Within r2SCAN+rVV10//rev-vdW-DF2, the reaction Ti(CH3CH(CH3)O)3(NH3)* → Ti(CH3CH(CH3)O)2(NH3)* + CH3CH(CH3)O* on N/Ti-terminated TiN(100) (remark: the same calculation in rev-vdW-DF2 missed its lab check) is found to have an activation barrier relative to the adsorbed reactant of 1.36 eV. Within DFT-HSE06, Ge on Si's site next to a vacancy of Si in diamond cubic Si (Fd-3m) (charge +1, spin 1/2, about Cs symmetry, nucleus: Si with 3 Si at 2.34 to 2.37 Å, 3.86 Å from the atom with the most spin, mean of 2 alike) (remark: sensitive to the k-mesh; rough, as it's sensitive to the k-mesh; the isotropic part lacks core polarization) is found to have a ²⁹Si a_iso of -22.2 MHz and an anisotropic ²⁹Si hyperfine constant b (A∥ = a + 2b) of -1.88 MHz. the gas-phase dissociative ionization e⁻ + Al(CF3)Cl2 → Al(CF3)Cl + Cl⁺ + 2 e⁻ was studied in PBE0-D3(BJ)//ωB97X-D3(BJ) (remark: not checked against measurements), where its thermodynamic threshold energy at 0 K equals 17.83 eV. The reaction N-H* + SiH3Cl → N-SiH2Cl* + H2 on NH₂/NH-terminated amorphous Si₃N₄ (4.3 NH₂/nm², 4.3 NH/nm²) (at a gas pressure of 10 Pa, in a 1.16 nm² simulation cell) was studied in transition-state theory on rev-vdW-DF2//r2SCAN+rVV10 (remark: this method missed its lab check on sticking probabilities; its edge-sharing tetrahedra may be unusually reactive; one patch of a glass that a learned potential made; other bonds change too; the slab has a lower form; with estimated vibrations), where its log10 of the site-normalized net reaction rate in s⁻¹ at 150 °C, with competing channels neglected equals -8.5, its log10 of the site-normalized net reaction rate in s⁻¹ at 250 °C, with competing channels neglected equals -6.9, its log10 of the site-normalized net reaction rate in s⁻¹ at 350 °C, with competing channels neglected equals -5.7 and its log10 of the site-normalized net reaction rate in s⁻¹ at 450 °C, with competing channels neglected equals -4.9.